DFT results

| formula | symmetry | system | method | remark | surface energy per unit area [J m⁻²] |
|---|---|---|---|---|---|
| Cu<sub>2</sub>ScMg | Fm-3m, No. 225 | (110) facet, 6.7 Å slab | r2SCAN | - | 1.32 |
| Al<sub>2</sub>HfSc<sub>4</sub> | R-3m, No. 166 | (10-11) facet, 8.2 Å slab | SevenNet-l3i5 (machine-learned potential) | - | 1.24 |
| Bi<sub>2</sub>In<sub>2</sub>Au<sub>3</sub> | C2/m, No. 12 | (110) facet, 12.2 Å slab | r2SCAN | doubtful: the cells may differ in a second way, such as a distortion that only some of them made, so their differences needn't come from the stated change | 0.46 |
| Mo<sub>3</sub>GeSi<sub>5</sub> | Imm2, No. 44 | (010) facet, 9.6 Å slab | r2SCAN | - | 2.90 |
| Y4ScAg5 | P4/mmm | (110) surface, 5.0 Å film | HSE06 | doubtful: it includes the strain energy of another functional's geometry | 1.05 |
| Ga<sub>2</sub>Mo<sub>3</sub>TiC<sub>2</sub> | P3m1, No. 156 | (11-20) facet, 4.5 Å slab | PET-MAD-S 1.6 (machine-learned potential) | - | 2.44 |
| TaLuO<sub>4</sub> | C2/m, No. 12 | (110) facet, 11.3 Å slab | PBEsol | - | 0.73 |
| Hf4AuZnC2 | P-6m2 | (11-20) surface, 8.1 Å film | HSE06 | doubtful: it includes the strain energy of another functional's geometry | 2.07 |
| YPtAg | Cmcm | (010) surface, 4.8 Å film | BEEF-vdW | doubtful: it includes the strain energy of another functional's geometry | 1.48 |
| BiAu<sub>4</sub>Pd<sub>5</sub> | P4/mmm, No. 123 | (110) facet, 9.5 Å slab | r2SCAN+SOC | doubtful: it includes the strain energy of another functional's geometry | 0.96 |
| GaIrSrO<sub>6</sub> | P312, No. 149 | (11-20) facet, 5.1 Å slab | r2SCAN | - | 0.63 |
| W<sub>4</sub>Ta<sub>5</sub> | I4/mmm, No. 139 | (110) facet, 6.8 Å slab | PET-OMAD-S (machine-learned potential) | - | 2.93 |
| CuCo<sub>4</sub>Ti<sub>5</sub> | P4/mmm, No. 123 | (110) facet, 8.3 Å slab | EAM (force field) | - | 1.68 |
| La2GeS5 | Pbam | (100) surface, 7.7 Å film | r2SCAN | - | 0.44 |
| B4CO4 | I-4 | (110) surface, 4.0 Å film | MACE-MPA-0 (machine-learned potential) | - | -0.41 |
| ordered Mg<sub>0.5</sub>Cd<sub>0.25</sub>Hg<sub>0.25</sub>Se | P3m1, No. 156 | (11-20) facet, 10.7 Å slab | N12 | doubtful: it includes the strain energy of another functional's geometry | 0.24 |
| LaCsTe<sub>2</sub> | R-3m, No. 166 | (11-20) facet, 7.0 Å slab | PBEsol | - | 0.48 |
| Sn<sub>2</sub>Te<sub>5</sub> | C2/m, No. 12 | (010) facet, 8.6 Å slab | PET-MAD-S 1.6 (machine-learned potential) | - | 0.30 |
| Pd<sub>3</sub>Se<sub>2</sub> | Cmcm, No. 63 | (100) facet, 7.1 Å slab | HSE06 | doubtful: it includes the strain energy of another functional's geometry | 0.50 |
| Bi<sub>2</sub>Hg | P-3m1, No. 164 | (10-10) facet, 15.6 Å slab | rVV10 | doubtful: it includes the strain energy of another functional's geometry | 0.64 |
| FrSeO<sub>2</sub>F | P2<sub>1</sub>/m, No. 11 | (010) facet, 9.9 Å slab | r2SCAN | - | 0.20 |
| Pb<sub>3</sub>Mg<sub>2</sub>S<sub>3</sub>Se<sub>2</sub> | R3m, No. 160 | (11-20) facet, 8.1 Å slab | PET-OMAD-S (machine-learned potential) | doubtful: the cells may differ in a second way, such as a distortion that only some of them made, so their differences needn't come from the stated change | 0.41 |
| CeCs<sub>2</sub>Cl<sub>6</sub> | P-3m1, No. 164 | (0001) facet, 12.0 Å slab | r2SCAN | - | 0.08 |
| Ir4PtAl5 | P4/mmm | (110) surface, 6.2 Å film | PET-OMAD-S (machine-learned potential) | - | 1.81 |